formula, system, method, remark, quadrupole coupling C_Q of ¹⁷O [MHz]
low-density non-crystalline InGaZnO4 (mass density 5.24 g/cm³), "O atom (bonded to 1 In, 1 Ga and 1 Zn; 3.47 Å from the defect) at interstitial H (charge -1; as H on metal; nearest metals Ga at 1.6 Å, Zn at 3.1 Å, Zn at 3.2 Å, Ga at 3.2 Å and Zn at 3.3 Å)", HSE06 on r²SCAN geometries, such values missed their lab check; a learned potential made the glass; usually not the lowest form at this charge, 5.61